Simulation summary

compound  functional  distance to the nearest Se atom (at its lowest site) [Å]  height above the clean surface's outermost atom (at its lowest site) [Å]  Bader charge (at its lowest site) [e]  magnitude of its Hirshfeld spin moment (at its lowest site) [μB]
atomic H on a single PtSe2 sheet (1T polytype, isolated adatom)  r²SCAN+rVV10  1.61  -0.03  0.00  0.02